Calculated properties

GGA-PBEsol gives the (11-20) surface of MgCdZn2S4 (R3m) (5.9 Å film) a theoretical band gap E_g of 2.44 eV.

PET-OMat-S (machine-learned potential) gives the orthorhombic WMo(001) surface (Imma, #74) (17.8 Å film) a surface energy of 3.00 J m⁻².

GGA-PBEsol predicts that a neutral Al-on-Ga antisite in GaAlSb2 (P-4m2) (32-atom cell) has an average outward displacement of the defect's nearest neighbors of 0.015 Å and a maximum host-atom displacement Δr_max of 0.016 Å.

r²SCAN predicts that monoclinic In5GaAsSb5 (Cm, #8) has a mean interatomic distance between gallium and its 4 nearest neighbouring atoms of 2.654 Å and a mean interatomic distance between indium and its 4 nearest neighbouring atoms of 2.807 Å.